| Formula | Space group | Method | Result |
|---|---|---|---|
| Na2Pd6P | Fm-3m | DFT (r2SCAN) | nearest-neighbour bond length d(Pd–P) 2.23 Å; nearest-neighbour bond length d(Na–Pd) 2.97 Å |
| monoclinic Y3Au4Al2 | No. 12 | DFT (r2SCAN) | nearest-neighbour bond length d(Au–Al) 2.56 Å; nearest-neighbour bond length d(Y–Au) 2.99 Å |
| triclinic LiRu2(P2O7)2 | No. 2 | DFT (r2SCAN) | nearest-neighbour bond length d(P–O) 1.50 Å; nearest-neighbour bond length d(Ru–O) 1.95 Å; nearest-neighbour bond length d(Li–O) 2.08 Å |
| orthorhombic PbSnO4 | No. 65 | DFT (r2SCAN) | nearest-neighbour bond length d(Sn–O) 2.05 Å; nearest-neighbour bond length d(Pb–O) 2.15 Å |
| tetragonal Mg3PdGa12 | No. 123 | DFT (r2SCAN) | nearest-neighbour spacing d(Ga–Ga) 2.78 Å; nearest-neighbour bond length d(Pd–Ga) 2.78 Å; nearest-neighbour bond length d(Mg–Ga) 2.91 Å |
| rhombohedral Sr3Pd8Zn | No. 160 | DFT (r2SCAN) | nearest-neighbour spacing d(Pd–Pd) 2.68 Å; nearest-neighbour bond length d(Pd–Zn) 2.75 Å; nearest-neighbour bond length d(Sr–Pd) 3.06 Å |
| C16H24CdN8O8 | P-1 | r2SCAN+rVV10 | nearest-neighbour bond length d(O–H) 0.98 Å; nearest-neighbour bond length d(N–H) 1.04 Å; nearest-neighbour bond length d(C–H) 1.08 Å; nearest-neighbour bond length d(C–O) 1.25 Å; nearest-neighbour bond length d(C–N) 1.33 Å; nearest-neighbour bond length d(Cd–N) 2.32 Å |
| rhombohedral Ag7CuF12 | No. 148 | DFT (r2SCAN) | nearest-neighbour bond length d(Cu–F) 1.92 Å; nearest-neighbour bond length d(Ag–F) 2.14 Å |
| orthorhombic Rh3Bi12Cl2 | No. 70 | r2SCAN+rVV10 | nearest-neighbour bond length d(Rh–Bi) 2.81 Å; nearest-neighbour bond length d(Bi–Cl) 3.31 Å |
| HfNbSb | Pmmn | DFT (r2SCAN) | nearest-neighbour bond length d(Nb–Sb) 2.84 Å; nearest-neighbour bond length d(Hf–Sb) 2.87 Å |
| Tl2RuBr6 | C2/m | r2SCAN+rVV10 | nearest-neighbour bond length d(Ru–Br) 2.47 Å; nearest-neighbour bond length d(Tl–Br) 3.37 Å |
| orthorhombic FrRb3I4 | No. 65 | r2SCAN+rVV10 | nearest-neighbour bond length d(Rb–I) 3.62 Å; nearest-neighbour bond length d(Fr–I) 3.83 Å |